Q: What does GGA-PBEsol give for CaRh2GaSi (calcium rhodium gallium silicide) (I4mm, tetragonal) (at 5 GPa)?
A: The volume is 16.4 Å³ per atom.

Q: What does HSE give for the Ni-Al compound Ni5Al2 (R-3m, rhombohedral)?
A: The volume is 11.2 Å³ per atom.